{"compound": "p(2×2)-reconstructed clean Si(100) with buckled dimers", "system": "one impact of a neutral 25 eV F atom, incident along the normal, on a line that passes 1.79 Å from Si at the top and 0.84 Å from Si 1.4 Å below the top, slab at 0 K, depths below the host's highest atom, negative above it", "method": "r²SCAN molecular dynamics", "remark": "one trajectory, not a mean", "distance from the projectile to the nearest atom at 0.6 fs [Å]": 3.33, "distance from the projectile to the nearest atom at 4.4 fs [Å]": 2.82, "distance from the projectile to the nearest atom at 8.2 fs [Å]": 2.35, "distance from the projectile to the nearest atom at 12 fs [Å]": 1.96, "distance from the projectile to the nearest atom at 15.7 fs [Å]": 1.70, "distance from the projectile to the nearest atom at 19.5 fs [Å]": 1.40}